compound & symmetry & case & method & result \\
\hline
Ca2HfNb3Ir4 & C222 & at p = 6 GPa & HSEsol & calculated band-gap energy 0.00 eV \\
TiTaNb2W4 & C2/m & - & DFT-PBEsol & near-Fermi-level density of states (DOS, window half-width ≈ 0.2 eV) 0.974 states/eV per atom \\
TiSnS2Se2 & C2/m & biaxially strained by +0.8% in the (100) plane & rVV10 & cell volume per atom 23.5 A^3/atom \\
ordered In0.25Ga0.75Sb0.25As0.75 & P1 & in the InAl3SbAs3 lattice & DFT-r2SCAN & bulk modulus B0 61 GPa \\